Simulation summary

We ran HSE06-D3(BJ) on r²SCAN+rVV10 geometries on a parallel bilayer of WSi2N4 in AbBcBbA AbBcBbA stacking (biaxial strain of -2%, stacking sequence read from the bottom up, capital letters denote anions) (remark: not checked against measurements; sensitive to the layer spacing, which this method didn't relax) and found that its ΔE relative to AbBcBbA BcCaCcB stacking is 84.22 meV per unit cell.
When a bilayer of MoSiGeN4 (N-Si-N-Mo-N-Ge-N from the bottom) on MoSi2N4 in AbBcBbA CaAbAaC stacking (sites lettered from the bottom, anions in capitals, strained to a common lattice) is calculated with optB86b-vdW (remark: not checked against measurements), the ΔE relative to AbBcBbA BcCaCcB stacking is 0.03 meV per unit cell, the van der Waals gap (distance between facing atomic planes) is 2.983 Å, the potential step (top vacuum minus bottom vacuum) is -721.0 mV, the interlayer shear frequency ω_S in the rigid-layer model is 17.4 cm^-1 and the out-of-plane rigid-layer mode frequency is 31.5 cm^-1.